According to r2SCAN molecular dynamics, the recoil ejection of H from the surface of β-Si3N4(0001) with 6.0 Cl and 6.0 NH per nm² (single trajectory, H bonded to 1 surface N atom and 1.01 Å lower than the highest atom, given 5.4 eV of kinetic energy along the outward normal, 1.50 nm² supercell, T = 0 K) has a peak retarding force on the recoiling hydrogen atom of 5.26 eV/Å, a H height change z − z_0 at the peak restoring force of 0.44 angstrom, a polar angle of the outgoing velocity as the H comes free of 10 °, a lateral KE of the ejected H as it comes clear of 0.01 eV, an E_kin of the slab at the instant the ejected H clears the surface of 0.13 eV and a greatest atomic displacement in the substrate at the instant the recoiling H escapes of 0.11 angstrom.